Crystal	Case	Theory	Remark	NQCC C_Q for Ga-71 [MHz]
amorphous InGaZnO4 cooled from the melt at 270 K/ps	Ga atom (bonded to 4 O at 1.85 to 1.91 Å), pristine structure from quench run 5	HSE06 on r2SCAN geometries	such values missed their lab check; a learned potential made the glass	14.0